Simulation summary

- (112̄0) MgZnTe₂ surface in No. 156, 6.6 Å thick film: HSE06@PBE calculated lowest direct band-gap energy E_dir 3.156 eV
- (0 0 1) CrMnAlSb surface in No. 4, 5.0 Å thick film: PBE calculated band gap 0.00 eV
- (112̄0) hexagonal hafnium diboride surface, 4.7 Å thick film: r2SCAN work function Φ 4.26 eV; vs observed: HfB2 (P6/mmm): work function = 3.6 eV (298 K)
- SnSi₇ in No. 146, point defect Ga_Sn, substitution level 1/4: r2SCAN ΔE_sub -0.24 eV
- Na2Si2Se5 in Cmcm, neutral Si vacancy (site 1 of 2), 36-atom cell: PBEsol average outward movement of the atoms coordinating the defect site -0.067 angstrom, largest displacement of a host atom 0.867 angstrom
- (0 1 0) CaZn₃O₄ surface in No. 38, 3.9 Å thick film: r2SCAN (remark: doubtful: the cells may differ in a second way, such as a distortion that only some of them made, so their differences needn't come from the stated change) surface energy γ 2.73 J/m2
- (1 0 0) rutile vanadium dioxide surface in No. 136, 13.7 Å thick film: HSE03 max. atomic spin moment m_s 1.057 Bohr magnetons
- Nb2AsP in Imm2, (010) surface, 3.4 Å film: PBE mean nearest-neighbour (NN) spacing 2.450 angstrom, slab thickness between the outermost nuclei 4.817 angstrom, minimum interatomic distance 2.411 angstrom